{"formula": "Ba2Ga3Si", "sg": "No. 191", "case": "-2% biaxial strain in the (11-20) plane", "xc": "rSCAN", "mean density of states in a window of roughly ±0.4 eV centred on EF [states/eV per atom]": 0.438}
{"formula": "ZrIrNiSi2", "sg": "I-4m2", "case": "on the lattice of ZrCoNiSi2", "xc": "HSE", "computed band gap [eV]": 0.00}
{"formula": "Mg2NbPd3", "sg": "No. 123", "xc": "GGA-PBEsol", "volume [A^3/atom]": 15.5}
{"formula": "RbBaAs", "sg": "No. 129", "xc": "r²SCAN", "frequency of the lowest Γ-point optical mode (negative values denote imaginary frequencies) [cm-1]": 41.93, "average κL at 300 K [W/(m·K)]": 1.450, "lattice thermal conductivity perpendicular to the c axis at 300 K [W/(m·K)]": 1.573, "κL,c(300 K) [W/(m·K)]": 1.205, "average lattice thermal conductivity of the isotopically pure crystal at 300 K [W/(m·K)]": 1.453}